Crystal & Space group & Case & Method & Remark & Highest-frequency Γ mode without LO–TO splitting [1/cm] \\
\hline
hexagonal close-packed elemental tantalum & - & - & optB88-vdW & without LO-TO splitting & 184 \\
C4H12P10S8 & P-1 & at 1 GPa & rVV10 & without LO-TO splitting & 2610 \\
Ag$_{5}$Co & P4/mmm & - & MACE-MPA-0 (machine-learned potential) & without LO-TO splitting & 170 \\
ordered Hg$_{0.75}$Zn$_{0.25}$S & Amm2 & - & PET-MAD-S 1.6 (machine-learned potential) & without LO-TO splitting & 300 \\
AgGe$_{4}$La$_{2}$Ni & Amm2 & - & SevenNet-0 (machine-learned potential) & without LO-TO splitting & 248 \\
MgBeHg2Te4 & P3m1 & - & DFT-r2SCAN & without LO-TO splitting & 451 \\
Ag2PdO2 & Immm & +2% biaxial strain in the (010) plane, other dimensions held & PET-MAD-S 1.6 (machine-learned potential) & without LO-TO splitting & 492 \\
ordered MgSb$_{0.5}$P$_{1.5}$ & Cmc2$_{1}$ & - & PET-OMat-S+D3(BJ) (machine-learned potential) & without LO-TO splitting & 362 \\
InSbSeTe$_{2}$ & R3m & - & rev-vdW-DF2 & without LO-TO splitting & 171 \\
Au$_{4}$BSi & C2/m & - & DFT-PBEsol & without LO-TO splitting & 562 \\
CaFS & C2/m & - & DFT-PBEsol & without LO-TO splitting & 534 \\
HfTa$_{3}$V$_{4}$ & P4/mmm & - & PET-OMat-S (machine-learned potential) & without LO-TO splitting & 238 \\
NiSi$_{3}$Zr & Cmmm & - & DFT-PBEsol & without LO-TO splitting & 512 \\
As$_{4}$Au$_{3}$Ca$_{2}$ & P4mm & - & MACE-MPA-0 (machine-learned potential) & without LO-TO splitting & 211 \\
PbTe$_{2}$Zn & R3m & - & PET-OMat-S+D3(BJ) (machine-learned potential) & without LO-TO splitting & 201 \\
Al$_{2}$Ca$_{6}$O & Fm$\bar{3}$m & - & SevenNet-l3i5 (machine-learned potential) & without LO-TO splitting & 269 \\